Simulation summary

Within r²SCAN, rutile GeO2 (P42/mnm) with Hf at 2.08% of the Ge positions and a dopant density of 7.5 × 10²⁰ /cm³ (non-SOC calculation, ordered array of neutral impurities, host at its undoped r2SCAN lattice constants) (remark: not checked against measurements) is found to have a no. of free carriers per dopant (host conduction or valence band) of 0.00. Mo-site-doped 2H-MoS2 (P63/mmc) with an atomic ratio Os/(Mo + Os) of 4.17% (7.7×10²⁰ cm⁻³) (bulk vdW solid, neutral dopant array, undoped-host lattice parameters from r2SCAN+rVV10, site point group mm2, SOC off) was studied in TASK on r2SCAN+rVV10 geometries (remark: not checked against measurements; one dopant per cell can't show mixed charge states), where its no. of free carriers per dopant (host conduction or valence band) equals 0.00. S-site-doped 2H-WS2 (P63/mmc) with an atomic ratio C/(S + C) of 2.08% (7.7×10²⁰ cm⁻³) (layered bulk, neutral dopants in a periodic supercell, undoped r2SCAN+rVV10 lattice parameters, without SOC) was studied in r2SCAN on r2SCAN+rVV10 geometries (remark: not checked against measurements; one dopant per cell can't show mixed charge states), where its no. of free carriers per dopant (host conduction or valence band) equals 0.00. Within LAK on r2SCAN geometries, α-Ga2O3 (R-3c) with Sb on 1.56% of the Ga sites (6.5×10²⁰ cm⁻³) (periodic array of neutral dopants, at the undoped r2SCAN lattice, no spin-orbit coupling) (remark: not checked against measurements; one dopant per cell can't show mixed charge states) is found to have a no. of free carriers per dopant (host conduction or valence band) of 0.00. Within TASK on r2SCAN+rVV10 geometries, 2H-MoTe2 (P63/mmc) with Os on 4.17% of the Mo sites (5.4×10²⁰ cm⁻³) (bulk layered crystal, periodic array of neutral dopants, at the undoped r2SCAN+rVV10 lattice, site symmetry mm2, no spin-orbit coupling) (remark: not checked against measurements; one dopant per cell can't show mixed charge states) is found to have a no. of free carriers per dopant (host conduction or valence band) of 0.00. Within HSE06 on r2SCAN geometries, Si3Ge (space group P-4m2) in which Pb replaces 6.25% of the Ge atoms (7.5×10²⁰ cm⁻³) (ordered alloy, neutral dopants in a periodic supercell, undoped r2SCAN lattice parameters, without SOC) (remark: not checked against measurements) is found to have a no. of free carriers per dopant (host conduction or valence band) of 0.00, a computed undoped band-gap energy E_g0 of 0.908 eV and a computed minimum filled-to-empty band gap E_gap of the doped material across the Brillouin-zone sampling points of 0.807 eV.